DFT results

DFT (r2SCAN) gives Cᵢ in zirconium (space group P6₃/mmc, no. 194) (CH₄/H₂ atmosphere at 1 bar per gas, in the absence of compound formation) (remark: this method missed its lab check on heats of solution; beyond the dilute limit, so only a formal value) a log10 of the equilibrium concentration of dissolved C in atoms per host atom at 100 °C of 19.3, a log10 of the equilibrium concentration of dissolved C in atoms per host atom at 400 °C of 13.1 and a log10 of the equilibrium concentration of dissolved C in atoms per host atom at 800 °C of 10.4.